* orthorhombic ZrPbO3, (110) face: r2SCAN surface energy σ 0.99 J/m^2